Calculated properties

| Compound | Symmetry | System | Functional | Volume [Å³/atom] |
|---|---|---|---|---|
| SrCaN | P2/m | 1 + 1 superlattice | PET-OMat-S (machine-learned potential) | 27.1 |
| Ti2PdPtGeSi | Pmm2 | 1 + 1 superlattice | PET-MAD-S 1.6+D3(BJ) (machine-learned potential) | 16.8 |